Computed values

When the Li–Hf complex (Li_{Al}–Hf_{Al}) in wurtzite AlN (charge 0, spin 1/2, about C1 symmetry, nucleus: Hf with 5 N at 1.97 to 2.81 Å, part of the defect, 4.45 Å from the atom with the most spin) is calculated with PBEsol on HSE06 geometries (remark: the isotropic part lacks core polarization), the ¹⁷⁷Hf isotropic hyperfine parameter a_iso is -0.85 MHz and the axial part (A∥ − A_iso)/2 of the ¹⁷⁷Hf hyperfine tensor is 0.79 MHz.

We ran HSE06-D3(BJ) on the band of the O-H stretch of hydrogen-bonded OH bonded to two Zr (4 modes per cell) on hydroxyl-covered monoclinic ZrO2(001) with 7.5 bridged OH groups per nm² (supercell cross-section 1.1 nm²) (remark: not checked against measurements) and found that its IR band intensity per simulation cell (electric field along the surface normal) is 27 km/mol.

When the aqueous-phase conversion of [AsO2(C2H3O2)(OH)]⁻ to [AsO3(C2H3O2)]²⁻ with release of H⁺ (ligand, in any protonation state: acetate) is calculated with PBE0-D3(BJ)/SMD//B3LYP-D4 with no outer waters and a literature proton hydration energy (remark: the same calculation in ωB97M-V/SMD missed its lab check; the method's mean absolute error on like measurements is 4.1 log units), the pK_a at 25 °C is 13.6.

When perovskite BaTiO3:Pb (4 Pb_Ba per 8 f.u.) (one quasirandom cell at its zero-stress lattice parameters, P42mc space group, pseudocubic axes ordered a ≤ b ≤ c) is calculated with PBEsol (remark: not checked against measurements; includes local shifts around the defects), the average polar shift of Ti in the a direction is 0.000 Å, the avg. Ti polar shift ∥ b is 0.000 Å and the avg. Ti polar shift ∥ c is 0.243 Å.

When surface reaction between adsorbed Ru(acac)2 and O yielding Ru(acac)* and CH3C(O)2CHC(CH3)O* at Ru(10-11) (acac: acetylacetonate) is calculated with harmonic transition-state theory on r2SCAN+rVV10//rev-vdW-DF2 (remark: the same calculation in rev-vdW-DF2 missed its lab check on barriers; close to its periodic image, so may depend on the cell's size; the path may rise further; a much lower path may exist; only an estimate, as no saddle converged), the log10 of the backward rate constant in site⁻¹ s⁻¹ at 300 °C and unit coverages is -4.8.

When the attack of aqueous F⁻, accompanied by NH4⁺, on SiCN (modeled by the Si(CH2SiH3)(OH)2-NHSiH3 cluster) with rupture of the Si–N bond (extra explicit H2O: 3, etchant: 1 mol/L, preassociated, mechanism: associative) is calculated with ωB97M-V/C-PCM//B3LYP-D4 (remark: this method missed its lab check; ωB97M-V's Si-N barriers are far below those from measured etch rates), the activation free energy at 25 °C (largest rise from the reactants or any earlier minimum) is 55.6 kJ mol⁻¹ and the base-10 logarithm of the per-bond Eyring rate in s⁻¹ at 25 °C and a pre-associated etchant concentration of 1 mol L⁻¹ is 3.0.

We ran CCSD(T)//ωB97X-D3(BJ) on WH3Cl3 + AlH3 → WH4Cl2 + AlH2Cl (gas-phase ligand exchange) (remark: not checked against measurements) and found that its ΔH_rxn at 298 K is -57.1 kJ mol⁻¹.

We ran HSE06 on r2SCAN geometries on an In atom (bonded to 5 O; to 4 O without the defect; 2.72 Å from the defect) at an O vacancy with one H 2.5 Å away (charge -1; as H on metal; the missing O was bonded to 4 In; the metals nearest to the vacant site are In at 1.9 Å, In at 2.0 Å, In at 2.5 Å, In at 2.7 Å and Ga at 3.6 Å) in low-density non-crystalline InGaZnO4 (mass density 5.53 g/cm³) (remark: such values missed their lab check, which had only other elements; a learned potential made the glass; metals trap two of the electrons, and in HSE06 such forms are almost never as stable as charge +1; includes a lasting rearrangement of the glass; the sign means little, as η is near 1) and found that its ¹¹⁵In quadrupolar coupling constant C_Q is 181 MHz.

We ran transition-state theory with Eckart tunneling on PBE0-D3(BJ)//ωB97X-D3(BJ) on the gas-phase abstraction Rh(EtCp)(cod) + CH3 → Rh(cyclo[CH2CH2CHCHCH2CHCHCH])(EtCp) + CH4 (cod: 1,5-cyclooctadiene) (remark: not checked against measurements) and found that its common logarithm of the high-pressure limiting rate coefficient in cm³ molecule⁻¹ s⁻¹ at 100 °C is -15.4, its common logarithm of the high-pressure limiting rate coefficient in cm³ molecule⁻¹ s⁻¹ at 200 °C is -15.0, its common logarithm of the high-pressure limiting rate coefficient in cm³ molecule⁻¹ s⁻¹ at 300 °C is -14.7 and its common logarithm of the high-pressure limiting rate coefficient in cm³ molecule⁻¹ s⁻¹ at 400 °C is -14.5.

When a Si atom (in SiH2; bonded to 2 H, and to 2 Si and 2 Ti of the surface) of reacted SiH3Cl (split into SiH3 (on Si and Ti) and Cl (on Ti)) on bare C54-phase TiSi2(001) (coverage = 0.64/nm2) is calculated with r2SCAN ΔSCF on r2SCAN+rVV10 geometries (remark: not checked against measurements; the thin slab distorts; the surface is metastable, as it has a lower form; other products may be lower), the ΔBE(Si 2p3/2) vs. Si bonded to 3 H and Cl in SiH3Cl(g) (adsorbate-free surface work function added) is -4.30 eV, the initial-state part of the Si 2p3/2 shift (relative to Si bonded to 3 H and Cl in gaseous SiH3Cl, after adding the adsorbate-free surface's work function) is -0.76 eV and the final-state (screening) part of the Si 2p3/2 shift (relative to Si bonded to 3 H and Cl in gaseous SiH3Cl, after adding the adsorbate-free surface's work function) is -3.54 eV.

When substitutional carbon (C_O) with additional hydrogen near the a-SiO2/a-InGaZnO4 heterointerface (in the amorphous InGaZnO4, 6.4 Å away from interface 2) is calculated with r2SCAN (remark: one site in one model; one charge is only metastable; includes a wider rearrangement of the stack; an unsure charge correction; its depth differs with its charge; the same calculation in HSE06 missed its lab check), the Fermi level above the amorphous InGaZnO4 VBM at which charge states +7 and +6 have equal formation energy is 3.23 eV and the Fermi level above the amorphous InGaZnO4 VBM at which charge states +5 and +4 have equal formation energy is 3.36 eV.

We ran LDA on Ruddlesden-Popper Sr4Ti3O10 with 1 La_Sr + 1 Na_Sr in a supercell of 2 formula units (minimum-energy arrangement found, unstressed, SG P1, Ruddlesden-Popper parent axes a ≤ b, single domain, T = 0 K, fixed strain) (remark: the same calculation in r2SCAN+rVV10 missed its lab check; the Ruddlesden-Popper cell can't hold tilts that may lower it; the cell is polar, so this may be a frozen ferroelectric's response) and found that its smallest eigenvalue of the static dielectric tensor is 26.0, its intermediate principal static relative permittivity is 108 and its ε_static (largest eigenvalue) is 130.

We ran HSE06 on the vacancy–Cu complex (V_{Zn}–Cu_{Zn}) in wurtzite ZnO (space group P6_3mc) (M_tot = 3 μ_B at q = 0, M_tot = 2 μ_B at q = -1) (remark: a lower electronic state was found; the carrier changes its orbital on the way; such barriers missed their lab check, and real ones can be far lower) and found that its Marcus barrier for electron capture in charge state 0 is 0.39 eV and its nonradiative hole capture barrier in the Marcus approximation, charge state -1 before capture is 0.00 eV.

When the reaction Rh(CH2CHCH2)(CO)2* → Rh(CH2CHCH2)(CO)* + CO* on Al/Rh-terminated RhAl(110) precovered with 4.0 C2H5 per nm² (1.01 nm² cell) is calculated with optB88-vdW//rev-vdW-DF2 (remark: the same calculation in rev-vdW-DF2 missed its lab check on clean surfaces' barriers; the layer rearranges into a higher form than its reference, and a lower one may exist), the transition-state energy relative to the adsorbed reactant is 0.13 eV.

We ran r2SCAN+rVV10 on the band of the antisymmetric Mo-N stretch of NH2 bonded to two Mo (one mode per cell) at the reacting site after the step NH3 → NH2* + H* (NH3 dissociates at a bond to H) on Mo(110)-(2×1)-O surface, 0.5 ML O in threefold hollows (supercell cross-section 1.1 nm²) (remark: not checked against measurements; the product may have lower forms) and found that its IR band intensity per simulation cell (electric field along the surface normal) is 0.0 km/mol.

We ran HSE06 on an O atom (bonded to 2 Hf at 1.89 to 2.06 Å with an angle of 132°; 3.4 Å from the defect's centre; 3.2 Å into the amorphous HfO2 from the SiO2/HfO2 interface nearest the channel's lower face) at interstitial H (charge -1; 3.7 Å into the amorphous HfO2 from the SiO2/HfO2 interface nearest the channel's lower face) in a stack of HfO2/SiO2 on Si(110) (remark: one small model of the interface; includes a wider rearrangement of the stack) and found that its ground-state intrinsic atomic orbital charge q_IAO of O is -0.74 e.